Relaxed structures from a DFT study of the reaction Cu(hfac)(vtms)* → Cu(CF3C(O)CC(CF3)O)(vtms)* + H* on Al-terminated θ-CuAl2(001) precovered with 5.5 C2H5 per nm²

They can include metastable forms and reference structures, such as a clean host or a free molecule. Learned potentials proposed many of the starting structures, and made any amorphous part.

A slab (Al80C20Cu30H50), relaxed in rev-vdW-DF2 with the first 60 atoms held:
180
Lattice="13.5152 0 0 0 13.5152 0 0 0 27.5" pbc="T T F"
Al 2.275 0.068 6
Al 5.474 0.428 6
Al 13.447 2.275 6
Al 3.131 2.635 6
Al 7.681 2.771 6
Al 10.88 3.131 6
Al 5.338 4.978 6
Al 8.537 5.338 6
Al 13.087 5.474 6
Al 2.771 5.834 6
Al 10.744 7.681 6
Al 0.428 8.041 6
Al 4.978 8.177 6
Al 8.177 8.537 6
Al 2.635 10.384 6
Al 5.834 10.744 6
Al 10.384 10.88 6
Al 0.068 11.24 6
Al 8.041 13.087 6
Al 11.24 13.447 6
Cu 0 0 7.218
Cu 9.461 1.352 7.218
Cu 5.406 2.703 7.218
Cu 1.352 4.055 7.218
Cu 10.812 5.406 7.218
Cu 6.758 6.758 7.218
Cu 2.703 8.109 7.218
Cu 12.164 9.461 7.218
Cu 8.109 10.812 7.218
Cu 4.055 12.164 7.218
Al 3.987 0.924 8.435
Al 7.186 1.284 8.435
Al 11.736 1.419 8.435
Al 1.419 1.779 8.435
Al 9.393 3.627 8.435
Al 12.591 3.987 8.435
Al 3.627 4.122 8.435
Al 6.826 4.482 8.435
Al 1.284 6.33 8.435
Al 4.482 6.69 8.435
Al 9.033 6.826 8.435
Al 12.232 7.186 8.435
Al 6.69 9.033 8.435
Al 9.889 9.393 8.435
Al 0.924 9.529 8.435
Al 4.122 9.889 8.435
Al 12.096 11.736 8.435
Al 1.779 12.096 8.435
Al 6.33 12.232 8.435
Al 9.529 12.591 8.435
Cu 0 0 9.653
Cu 9.461 1.352 9.653
Cu 5.406 2.703 9.653
Cu 1.352 4.055 9.653
Cu 10.812 5.406 9.653
Cu 6.758 6.758 9.653
Cu 2.703 8.109 9.653
Cu 12.164 9.461 9.653
Cu 8.109 10.812 9.653
Cu 4.055 12.164 9.653
Al 5.584 0.409 10.643
Al 0.378 7.978 10.748
Al 2.594 10.384 10.745
Al 0.082 11.219 10.747
Al 7.748 2.801 10.793
Al 5.338 5.001 10.802
Al 8.575 5.391 10.816
Al 2.801 5.834 10.833
Al 4.967 8.149 10.837
Al 5.829 10.725 10.788
Al 10.371 10.883 10.808
Al 8.061 13.108 10.753
Al 11.246 13.503 10.826
Al 2.274 0.132 10.869
Al 13.412 2.312 10.895
Al 3.148 2.667 10.902
Al 13.067 5.421 10.851
Al 8.246 8.5 10.863
Al 10.898 3.164 10.987
Al 10.745 7.643 10.982
Cu 0.034 0.054 12.125
Cu 5.507 2.736 12.07
Cu 2.719 8.122 12.086
Cu 8.136 10.82 12.121
Cu 4.037 12.203 12.08
Cu 9.471 1.456 12.21
Cu 1.423 4.078 12.155
Cu 10.843 5.407 12.243
Cu 6.69 6.77 12.166
Cu 12.051 9.441 12.173
Al 4.285 0.9 12.936
Al 7.104 4.376 12.896
Al 12.073 11.78 12.92
Al 6.408 12.473 12.941
Al 3.81 4.337 13.046
Al 1.133 6.478 12.965
Al 6.608 9.158 12.99
Al 4.082 10.014 13.026
Al 1.712 11.89 12.975
Al 9.486 12.695 13.008
Al 0.856 9.434 13.075
Al 1.495 1.81 13.175
Al 11.646 0.98 13.476
Al 7.231 1.513 13.54
Al 12.835 4.461 13.466
Al 8.866 6.27 13.48
Al 12.087 7.311 13.519
Al 9.698 3.503 13.645
Al 4.585 7.417 13.616
Al 10.021 10.099 13.623
H 2.268 0.069 14.911
C 2.372 1.173 14.947
H 3.48 1.335 14.966
C 4.151 4.399 15.036
H 7.385 7.455 15.026
H 8.96 8.211 15.05
H 6.316 4.135 15.221
C 8.457 7.24 15.194
H 3.909 3.351 15.289
H 3.15 8.375 15.417
H 12.298 11.954 15.445
C 11.761 0.571 15.459
C 6.941 1.614 15.542
C 12.989 4.207 15.453
H 3.367 5.005 15.507
H 5.779 5.805 15.477
C 11.919 7.597 15.504
H 7.714 11.171 15.459
H 0.175 13.036 15.535
H 13.08 3.127 15.641
C 9.615 3.855 15.641
H 1.594 4.642 15.637
C 5.504 4.753 15.641
C 4.041 7.732 15.554
C 9.763 10.41 15.623
H 5.865 1.85 15.654
H 8.549 4.135 15.701
H 10.144 4.82 15.723
H 10.903 7.926 15.747
H 12.789 9.603 15.664
H 10.725 0.397 15.798
H 10.276 11.376 15.778
H 12.042 4.515 15.913
H 0.461 8.297 15.853
C 12.65 12.913 15.871
H 12.088 1.479 15.986
H 7.479 2.461 15.987
H 0.567 6.03 15.995
H 12.034 6.615 15.989
H 3.663 6.806 16.012
H 6.616 13.014 15.987
H 8.305 0.002 16.145
C 0.647 4.939 16.102
C 12.934 8.59 16.077
H 5.41 9.361 16.083
C 8.32 10.531 16.119
H 7.817 9.556 16.168
H 10.32 9.682 16.233
C 7.264 0.332 16.307
C 1.865 1.677 16.308
H 0.78 1.546 16.412
H 2.087 2.74 16.456
C 5.025 8.418 16.505
C 8.641 6.791 16.645
H 5.521 4.576 16.732
H 5.894 7.781 16.73
H 9.517 1.988 16.799
C 9.947 2.996 16.861
H 8.024 5.912 16.879
H 9.682 6.534 16.885
H 11.029 2.883 17.008
H 12.667 12.771 16.967
H 2.345 1.119 17.128
H 8.275 10.974 17.128
H 0.725 4.719 17.182
H 12.86 8.679 17.176
H 8.341 7.597 17.338
H 7.128 0.451 17.396
H 4.548 8.662 17.469
H 9.547 3.465 17.778
